Computed values

| crystal | symmetry | system | functional | calculated min. direct gap [eV] |
|---|---|---|---|---|
| MgInAlTe4 | I-4 | -2% uniaxial strain along [100] | PBE0-1/3 | 3.407 |